bixbyite-structure Y₂O₃(111) fluorinated to 3.1 F per nm², reaction Y* + F* + HCOOH(g) → Y(HCOO)* + HF(g) at a top Y atom (originally bonded to 3 O and 3 F), in-plane supercell area: 1.94 nm2 | RPBE//r2SCAN+rVV10 (remark: not checked against measurements; a state may be metastable) | reaction energy of ligand uptake 0.56 eV
gaseous bis(acetylacetonato)platinum (Pt(acac)2), Pt atom (bonded to 4 O), isolated gas-phase molecule | HSE06 ΔSCF on r2SCAN+rVV10 geometries (remark: its lab check passed, but lacked some of these elements; less sure for a transition metal in a compound) | core-level Pt 4f7/2 binding-energy shift (relative to Pt bonded to 8 C in gaseous Pt(MeCp)Me3) -0.55 eV
gas-phase reaction MoO2Br2 + NH3 → MoO2Br(NH2) + HBr | r2SCAN-D4//PBE0-D3(BJ) (remark: not checked against measurements) | 298 K reaction enthalpy 51.4 kJ/mol
Ni₂Si [Pnma], interstitial C atom | r²SCAN (remark: not checked against measurements) | relative formation energy of C (most stable site = 0) under extreme Ni-rich conditions, at which a native defect forms at no energy cost 0.96 eV | relative formation energy of C (most stable site = 0) under extreme Si-rich conditions, at which a native defect forms at no energy cost 0.27 eV | defect formation energy relative to the lowest-energy C site, with chemical potentials halfway between their extremes 0.00 eV
clean monoclinic HfO₂(1̄11) surface, surface Hf atom (bonded to 7 O, and to F of the adsorbate; 1.5 Å below the adsorbate-free surface's top heavy atom) beside reacted F2 (split into 2 × F (on Hf)), adsorbate coverage of 0.76 per nm² | HSE06 ΔSCF on r2SCAN+rVV10 geometries (remark: its lab check passed, but had no case like this; other products may be lower; less sure for a transition metal in a compound) | binding energy offset of the hafnium 4f7/2 photoemission peak from the substrate's own peak -0.38 eV
clean GaAs(001)-β2(2×4), neutral Si atom on Ga's site, 2.55 nm² cell | r2SCAN+rVV10 (remark: includes a rearrangement of the surface; the reference has a trapped carrier, so it depends on that one's depth) | mean length of the Si atom's bonds to the host (in the fourth atomic layer) 2.39 Å
O-deficient, Gd-doped monoclinic Hf₀.₅Zr₀.₅O₂ (P21/c), 6.25% of cation sites holding Gd and 1.56% of O sites empty for charge neutrality, epitaxial constraint: polar phase (001), biaxial strain 0%, orientation of lowest energy for this phase, 1 SQS, Hf₁₅Zr₁₅Gd₂O₆₃ | GGA-PBEsol (remark: not checked against measurements) | ε_r^S (static, mean) 19.1 | ε_⊥ at constant strain (long axis ∥ film normal, twofold axis in the film plane) 16.3 | average high-frequency dielectric constant ε_∞ 5.07 | lowest principal static dielectric constant at constant strain 16.0 | middle eigenvalue of the static dielectric tensor at fixed strain 20.3 | maximum principal static dielectric constant, strain-clamped 20.9
clean (110) facet of Mo, reaction Mo(NtBu)2(NMe2)2 → Mo(NtBu)(NMe2)2* + NtBu* (Mo(NtBu)2(NMe2)2 = bis(tert-butylimido)bis(dimethylamido)molybdenum) at a full inhibitor layer of butylphosphonic acid (bound by BuPO3H2 → PC4H10O3* + ½ H2; 5.9 per nm²), 1.54 nm² supercell, gas pressure 10 Pa | transition-state theory on optB88-vdW//r2SCAN+rVV10 (remark: not checked against measurements; a structure isn't fully relaxed; a surface atom is drawn up, over an unknown barrier; from a constrained structure, not a true saddle; its electronic state is in doubt; the final products' energy is unknown; with estimated vibrations) | log10 of the net turnover frequency in s⁻¹ at 150 °C, neglecting competing reactions -86.2 | log10 of the net turnover frequency in s⁻¹ at 250 °C, neglecting competing reactions -70.9 | log10 of the net turnover frequency in s⁻¹ at 350 °C, neglecting competing reactions -60.6
clean TiN(100), O atom (bonded to C, and to Ti of the surface; O-C 1.22 Å, O-surface Ti 2.14 Å; one of 2 alike) of intact adsorbed tricarbonyl(2,3-dimethylbutadiene)ruthenium, adsorbate coverage of 0.86 per nm² | r2SCAN on r2SCAN+rVV10 geometries | Bader atomic charge q(O) in the electronic ground state -1.24 e | final-state Bader charge of O, including the core-hole charge -0.78 e | change in adsorbate Bader electron population from the ground state to the core-hole state (overestimates electron transfer) 0.77
Si-Si oxidation in the SiH(OH)₂-SiH₃ silicon cluster model by H₂O₂(aq), 3 additional explicit water molecules, 1 M etchant, stepwise oxidation | ωB97M-V/SMD//B3LYP-D4 (remark: this method missed its lab check) | electronic energy ΔE of the prereaction complex referenced to the free reactants -44.4 kJ/mol | E_el(TS1) − E_el(separated reactants) for Si–O bond formation with 3 H transfers 28.7 kJ/mol | adduct-intermediate electronic energy measured from the reactants at infinite separation -11.3 kJ/mol | electronic energy of the second transition state relative to the separated reactants (Si-O forms, Si-Si breaks, O-O breaks and 2 H transfers) 40.4 kJ/mol | E_elec(PC) rel. to isolated reactants -602.0 kJ/mol
gas-phase reaction Cu(hfac)2 → Cu(CF3C(O)CHCO)(hfac) + CF3, hfac: hexafluoroacetylacetonate | optB88-vdW//PBE0-D3(BJ) (remark: not checked against measurements) | ΔH_r(T = 298 K) 268.1 kJ/mol
hydroxylated α-Al2O3(0001), with 15.3 bridging OH per nm², surface O atom (bonded to H and 2 Al, and to Ir of the adsorbate; donating 2 H bonds to O; level with the adsorbate-free surface's top heavy atom; one of 2 alike) beside the adsorbed product of the step O-H* + Ir(acac)3 → O-Ir(acac)2* + Hacac, coverage 0.73 per nm² | r2SCAN ΔSCF on r2SCAN+rVV10 geometries (remark: its lab check passed, but had no case like this; the product may have lower forms) | binding energy E_b of the oxygen 1s level with respect to the vacuum level of the surface without adsorbates (calibrated to one measured line) 536.46 eV | binding energy offset of the oxygen 1s photoemission peak from the substrate's own peak 2.22 eV | O 1s CLS in the initial-state approximation, relative to the substrate peak 2.03 eV | final-state contribution to the O 1s core-level shift relative to the substrate peak 0.19 eV